With DFT (r2SCAN), we obtain for a Ca atom occupying a Ba lattice site (CaBa) (site 1 of 2) in four-layer hexagonal barium ruthenium trioxide (1 out of 8) an a-axis length of 5.705 Å, a length of lattice vector c of 9.484 Å and a relative change in volume per atom of -1.002 %.

With DFT (r2SCAN), we obtain for Sb substituting for Nb in A15 Nb3Si [Pm-3n] (1 in 24) an a-axis length of 5.119 Å, an average nearest-neighbor distance at the 14-coordinate dopant site of 3.047 Å and a relative change in volume per atom of 1.223 %.

With DFT (r2SCAN), we obtain for the hafnium titanium carbide Hf<sub>2</sub>Ti<sub>3</sub>C<sub>4</sub> [#12] an a-axis length of 10.31 Å, a b of 3.151 Å and a length of lattice vector c of 7.702 Å.

With DFT-PBEsol, we obtain for the hafnium titanium niobium nitride HfTi<sub>2</sub>NbN<sub>4</sub> [#99] an a-axis length of 3.075 Å and a length of lattice vector c of 8.644 Å.

Calculations on a Ba atom occupying a Cs lattice site (BaCs) in cesium chloride CsCl<sub>2</sub> [#139] (1 out of 10) with hybrid DFT (HSE06) yield an a-axis length of 4.754 Å, a length of lattice vector c of 22.01 Å and a relative change in volume per atom of -3.358 %.

With DFT (r2SCAN), we obtain for Sn substituting for Co in Co2C [Pnnm] (1 in 16) an a-axis length of 4.139 Å, a b of 4.513 Å, a length of lattice vector c of 2.960 Å, an average nearest-neighbor distance at the 3-coordinate dopant site of 2.446 Å and a relative change in volume per atom of 3.680 %.

With r2SCAN+D3(BJ), we obtain for P substituting for Si in SiCl2 [Pnma] (1 in 8) an a-axis length of 6.355 Å, a b of 4.077 Å, a length of lattice vector c of 12.67 Å, an average nearest-neighbor distance at the 2-coordinate dopant site of 2.022 Å and a relative change in volume per atom of -0.554 %.

Calculations on the hafnium germanide Hf<sub>2</sub>Ge [#189] with DFT (r2SCAN) yield an a-axis length of 7.335 Å and a length of lattice vector c of 3.751 Å.